When orthorhombic Nb2CoAl3 intermetallic (Cmmm, #65) is calculated with PBEsol+SOC, the density of states within about 0.2 eV of the Fermi level is 0.699 states/eV per atom, the largest spin moment on one atom is 0.711 μB and the largest orbital moment on one atom, in size is 0.058 μB. We ran HSE06+D3(BJ) on trigonal SbSe2 (P-3m1, #164) and found that its density of states within about 0.2 eV of the Fermi level is 0.432 states/eV per atom and its mean Fermi velocity is 5.787 10⁵ m/s. When tetragonal MgY3Sn2 intermetallic (P4/mmm, #123) is calculated with r²SCAN+rVV10, the density of states within about 0.2 eV of the Fermi level is 0.668 states/eV per atom. When rhombohedral hafnium vanadium sulfide (Hf2VS6) (R-3, #148) (at 1 GPa) is calculated with vdW-DF2 (remark: doubtful), the density of states within about 0.2 eV of the Fermi level is 0.509 states/eV per atom. When Fe6GaTl (P4/mmm) is calculated with hybrid DFT (HSE06) (remark: doubtful: it relaxed to a cell whose proportions differ from the given one's by over 8%), the density of states within about 0.2 eV of the Fermi level is 0.334 states/eV per atom, the spin polarisation near the Fermi level is -31.32 %, the shear modulus (Hill average) is 42.53 GPa, the Young's modulus (Hill average) is 113.3 GPa, the elastic constant C11 is 158.8 GPa and the elastic constant C12 is 72.61 GPa. We ran rVV10 on 3R-Ta2CS2 (+1% isotropic strain within the (0001) plane) and found that its density of states within about 0.2 eV of the Fermi level is 0.291 states/eV per atom, its energy relative to the unstrained cell is 3.154 meV/atom and its mean in-plane stress, positive in tension is 3.023 GPa. We ran DFT (PBEsol) on monoclinic TiPtCo2 intermetallic (P2_1/m, #11) and found that its density of states within about 0.2 eV of the Fermi level is 0.934 states/eV per atom, its spin polarisation near the Fermi level is -45.20 % and its largest spin moment on one atom is 1.063 μB. When hexagonal Ru7Rh intermetallic (P-6m2, #187) is calculated with DFT (r2SCAN), the density of states within about 0.2 eV of the Fermi level is 0.801 states/eV per atom.